Formula & Case & Theory & Remark & Result \\
\hline
low-density a-InGaZnO$_4$ (ρ = 5.53 g/cm³) & Ga atom (bonded to 4 O; 2.37 Å from the defect) at interstitial H (charge +1; as a hydroxyl; nearest metals Ga at 2.4 Å, Ga at 2.6 Å, Zn at 2.6 Å, Zn at 2.9 Å and Ga at 3.0 Å) & r2SCAN & such values missed their lab check; a learned potential made the glass & ⁷¹Ga NMR quadrupolar coupling parameter C_Q -18.6 MHz; η (EFG) 0.69 \\
amorphous In-Ga-Zn oxide (In:Ga:Zn = 4:1:1) & Ga atom (bonded to 5 O at 1.87 to 2.06 Å), defect-free, quenched sample 1 & r2SCAN with semicore states & such values missed their lab check; a learned potential made the glass & ⁷¹Ga NMR quadrupolar coupling parameter C_Q 13.3 MHz \\
amorphous oxide with a metal composition of In:Ga:Zn = 5:1:3 & Ga atom (bonded to 4 O; 3.13 Å from the defect) at an O vacancy (charge +2; the missing O was bonded to 2 In and 2 Zn; nearest metals Zn at 2.3 Å, In at 2.6 Å, Zn at 2.8 Å, In at 2.8 Å and Ga at 3.1 Å) & HSE06 on r2SCAN geometries & such values missed their lab check; a learned potential made the glass; includes a lasting rearrangement of the glass & ⁷¹Ga NMR quadrupolar coupling parameter C_Q 10.7 MHz \\
Ga$_2$O$_3$ in the amorphous state & Ga atom (bonded to 6 O at 1.90 to 2.14 Å), defect-free, quenched sample 4 & r2SCAN & such values missed their lab check; a learned potential made the glass & ⁷¹Ga NMR quadrupolar coupling parameter C_Q -15.2 MHz; η (EFG) 0.74 \\
amorphous gallium-zinc oxide (2:1 Ga:Zn) & Ga atom (bonded to 4 O; 3.52 Å from the defect) at an O vacancy holding one H (charge +1; as H on metal; the missing O was bonded to 2 Ga and 1 Zn; nearest metals Ga at 1.8 Å, Zn at 2.0 Å, Ga at 2.5 Å, Zn at 3.1 Å and Ga at 3.3 Å) & HSE06 on r2SCAN geometries & such values missed their lab check; a learned potential made the glass & ⁷¹Ga NMR quadrupolar coupling parameter C_Q 19.1 MHz \\
amorphous oxide with a metal composition of In:Ga:Zn = 2:1:3 & Ga atom (bonded to 5 O at 1.82 to 2.15 Å), defect-free, quenched sample 2 & r2SCAN & such values missed their lab check; a learned potential made the glass & ⁷¹Ga NMR quadrupolar coupling parameter C_Q -30.3 MHz; η (EFG) 0.35 \\
amorphous oxide with a metal composition of In:Ga:Zn = 1:3:6 & Ga atom (bonded to 4 O at 1.83 to 1.91 Å), defect-free, quenched sample 1 & r2SCAN & such values missed their lab check; a learned potential made the glass & ⁷¹Ga NMR quadrupolar coupling parameter C_Q 21.2 MHz; η (EFG) 0.57 \\
amorphous oxide with a metal composition of In:Ga:Zn = 1:4:1 & Ga atom (bonded to 5 O; to 4 O without the defect; 3.91 Å from the defect) at an O vacancy (charge 0; the missing O was bonded to 3 Ga; nearest metals Ga at 1.4 Å, Ga at 1.6 Å, Ga at 2.1 Å, Ga at 2.8 Å and Ga at 3.4 Å) & HSE06 on r2SCAN geometries & such values missed their lab check; a learned potential made the glass & ⁷¹Ga NMR quadrupolar coupling parameter C_Q 17.1 MHz \\